## Al₂Cu₈Pt₃Co in Pm
PBEsol+DMFT results
maximum long-time d-shell magnetic moment in the paramagnetic phase: 1.324 Bohr magnetons
largest instantaneous d-shell magnetic moment: 1.745 Bohr magnetons
quasiparticle mass renormalisation: 2.282

## Pd₃S in Cmcm
PBEsol+DMFT results
maximum long-time d-shell magnetic moment in the paramagnetic phase: 0.027 Bohr magnetons
largest instantaneous d-shell magnetic moment: 0.756 Bohr magnetons

## Ni₄Pd₄Mn in I4/mmm
PBEsol+DMFT results
maximum long-time d-shell magnetic moment in the paramagnetic phase: 3.824 Bohr magnetons
largest instantaneous d-shell magnetic moment: 3.941 Bohr magnetons

## Fe2GaAl in Fm-3m, neutral Al vacancy, 32-atom cell
PBEsol+DMFT results
maximum long-time d-shell magnetic moment in the paramagnetic phase: 1.374 Bohr magnetons
largest instantaneous d-shell magnetic moment: 2.086 Bohr magnetons

## Ni₄Pt₅, (001) film, thickness ≈ 8 Å, indexed as {210} in the underlying cubic cell, Au substituted for the outermost Ni
PBEsol+DMFT results
maximum long-time d-shell magnetic moment in the paramagnetic phase: 0.392 Bohr magnetons
largest instantaneous d-shell magnetic moment: 1.048 Bohr magnetons
quasiparticle mass renormalisation: 1.361

## VCo, (110) film, slab thickness of about 10 Å
PBEsol+DMFT results
maximum long-time d-shell magnetic moment in the paramagnetic phase: 0.977 Bohr magnetons
largest instantaneous d-shell magnetic moment: 2.206 Bohr magnetons
quasiparticle mass renormalisation: 2.073

## CoMo₂Ti₃ in P4/mmm, neutral Mo vacancy (V_{Mo}), periodic cell with 24 atoms
PBEsol+DMFT results
maximum long-time d-shell magnetic moment in the paramagnetic phase: 0.307 Bohr magnetons
largest instantaneous d-shell magnetic moment: 1.777 Bohr magnetons

## ordered Ta₀.₅Nb₀.₅S₂ in P2/m
PBEsol+DMFT results
maximum long-time d-shell magnetic moment in the paramagnetic phase: 0.171 Bohr magnetons
largest instantaneous d-shell magnetic moment: 1.684 Bohr magnetons
quasiparticle mass renormalisation: 1.078

## ordered Ta₀.₂₅Nb₀.₇₅FeCoGa in P4̄3m
PBEsol+DMFT results
maximum long-time d-shell magnetic moment in the paramagnetic phase: 0.587 Bohr magnetons
largest instantaneous d-shell magnetic moment: 1.769 Bohr magnetons
quasiparticle mass renormalisation: 1.869

## PtRh₅Cr₆ in Immm, (001) face, thickness t = 5.6 Å
PBEsol+DMFT results
maximum long-time d-shell magnetic moment in the paramagnetic phase: 3.665 Bohr magnetons
largest instantaneous d-shell magnetic moment: 3.890 Bohr magnetons

## MnRb₂Br₄ in I4/mmm, Rb-site Sr (Sr_{Rb}), 1 out of 8
PBEsol+DMFT results
maximum long-time d-shell magnetic moment in the paramagnetic phase: 4.860 Bohr magnetons
largest instantaneous d-shell magnetic moment: 4.875 Bohr magnetons

## Cu₃Ni₂Co₂ in R3̄m
PBEsol+DMFT results
maximum long-time d-shell magnetic moment in the paramagnetic phase: 0.913 Bohr magnetons
largest instantaneous d-shell magnetic moment: 1.627 Bohr magnetons

## TiAg2Al in P4/mmm, (110) surface, 6.3 Å film
PBEsol+DMFT results
maximum long-time d-shell magnetic moment in the paramagnetic phase: 0.952 Bohr magnetons
largest instantaneous d-shell magnetic moment: 1.887 Bohr magnetons
quasiparticle mass renormalisation: 1.653

## orthorhombic FeBiO₃, (100) face, thickness t = 11.1 Å
PBEsol+DMFT results
remark: not the ground state
maximum long-time d-shell magnetic moment in the paramagnetic phase: 4.711 Bohr magnetons
largest instantaneous d-shell magnetic moment: 4.737 Bohr magnetons

## Al₂CuPtRu₂ in Cmmm
PBEsol+DMFT results
maximum long-time d-shell magnetic moment in the paramagnetic phase: 0.174 Bohr magnetons
largest instantaneous d-shell magnetic moment: 1.425 Bohr magnetons
quasiparticle mass renormalisation: 1.208

## T′-Ni₃La₄O₈, Ni-site Zn (Zn_{Ni}) (site 1 of 2), 1 out of 6
PBEsol+DMFT results
maximum long-time d-shell magnetic moment in the paramagnetic phase: 0.812 Bohr magnetons
largest instantaneous d-shell magnetic moment: 1.054 Bohr magnetons

## Mn₃Cr₃Te₈ in R3̄m, Mn-site Mg (Mg_{Mn}) (6-fold site), 1 out of 6
PBEsol+DMFT results
maximum long-time d-shell magnetic moment in the paramagnetic phase: 4.195 Bohr magnetons
largest instantaneous d-shell magnetic moment: 4.259 Bohr magnetons

## Pt₄MoHfSi₆ in Pm
PBEsol+DMFT results
maximum long-time d-shell magnetic moment in the paramagnetic phase: 0.046 Bohr magnetons
largest instantaneous d-shell magnetic moment: 1.688 Bohr magnetons

## Mg7TiH16 in Fm-3m, neutral Ti-on-Mg antisite (site 2 of 2), 24-atom cell
PBEsol+DMFT results
maximum long-time d-shell magnetic moment in the paramagnetic phase: 1.072 Bohr magnetons
largest instantaneous d-shell magnetic moment: 1.867 Bohr magnetons

## ordered SrMo₀.₅W₀.₅O₃ in C2/m
PBEsol+DMFT results
maximum long-time d-shell magnetic moment in the paramagnetic phase: 1.104 Bohr magnetons
largest instantaneous d-shell magnetic moment: 1.978 Bohr magnetons
quasiparticle mass renormalisation: 2.194

## VCuAg₂Te₄ in P4̄2m, Cu-site Cd (Cd_{Cu}), 1 out of 4
PBEsol+DMFT results
maximum long-time d-shell magnetic moment in the paramagnetic phase: 0.906 Bohr magnetons
largest instantaneous d-shell magnetic moment: 2.033 Bohr magnetons

## VSn2, (0001) film, about 7 Å thick
PBEsol+DMFT results
maximum long-time d-shell magnetic moment in the paramagnetic phase: 2.934 Bohr magnetons
largest instantaneous d-shell magnetic moment: 3.268 Bohr magnetons

## MoTaO₄ in Cmmm, (100) face, thickness t = 10.4 Å
PBEsol+DMFT results
maximum long-time d-shell magnetic moment in the paramagnetic phase: 1.660 Bohr magnetons
largest instantaneous d-shell magnetic moment: 2.188 Bohr magnetons

## AlFeRu₂ in P4/mmm, Al-site Hg (Hg_{Al}), 1 out of 8
PBEsol+DMFT results
maximum long-time d-shell magnetic moment in the paramagnetic phase: 2.435 Bohr magnetons
largest instantaneous d-shell magnetic moment: 2.707 Bohr magnetons

## Zn₂MnN₃ in Cmc2₁, (110) face, thickness t = 9.4 Å
PBEsol+DMFT results
remark: not the ground state
maximum long-time d-shell magnetic moment in the paramagnetic phase: 2.123 Bohr magnetons
largest instantaneous d-shell magnetic moment: 2.598 Bohr magnetons

## Cu₂LaO₄ in I4₁/a, Cu-site Ag (Ag_{Cu}), 1 out of 8
PBEsol+DMFT results
remark: doubtful: the cells may differ in a second way, such as a distortion that only some of them made, so their differences needn't come from the stated change
maximum long-time d-shell magnetic moment in the paramagnetic phase: 0.649 Bohr magnetons
largest instantaneous d-shell magnetic moment: 0.897 Bohr magnetons

## ordered Sr₀.₅Ca₀.₅PdO₃ in Amm2
PBEsol+DMFT results
maximum long-time d-shell magnetic moment in the paramagnetic phase: 0.043 Bohr magnetons
largest instantaneous d-shell magnetic moment: 1.117 Bohr magnetons

## Fe4Zn3, (001) film, about 10 Å thick ({100} on the underlying cubic axes), with In for the outermost Zn
PBEsol+DMFT results
maximum long-time d-shell magnetic moment in the paramagnetic phase: 1.617 Bohr magnetons
largest instantaneous d-shell magnetic moment: 2.233 Bohr magnetons

## Heusler AlCo₂Ti, (110) face, thickness t = 6.1 Å
PBEsol+DMFT results
maximum long-time d-shell magnetic moment in the paramagnetic phase: 0.223 Bohr magnetons
largest instantaneous d-shell magnetic moment: 1.611 Bohr magnetons
quasiparticle mass renormalisation: 1.379

## WV₂TiN₂ in Imm2
PBEsol+DMFT results
maximum long-time d-shell magnetic moment in the paramagnetic phase: 0.282 Bohr magnetons
largest instantaneous d-shell magnetic moment: 1.831 Bohr magnetons
quasiparticle mass renormalisation: 1.271

## Ti2VAu in P42/mmc
PBEsol+DMFT results
maximum long-time d-shell magnetic moment in the paramagnetic phase: 0.563 Bohr magnetons
largest instantaneous d-shell magnetic moment: 2.064 Bohr magnetons

## Ni₆Pt₅Co in Immm, (001) face, thickness t = 11.2 Å
PBEsol+DMFT results
maximum long-time d-shell magnetic moment in the paramagnetic phase: 1.693 Bohr magnetons
largest instantaneous d-shell magnetic moment: 1.929 Bohr magnetons